## ZrTi2O6 (space group Cm), at 7.5 GPa
DFT (r2SCAN) results
lattice constant a: 9.711 Å
lattice constant b: 3.609 Å
lattice constant c: 6.544 Å
density: 4.697 g/cm³
mean distance to the nearest neighbour: 1.869 Å
shortest distance from Zr to its first shell of neighbours: 2.037 Å
measured: ZrTi2O6 (srilankite, Pbcn) at ambient pressure: density 4.77 g/cm³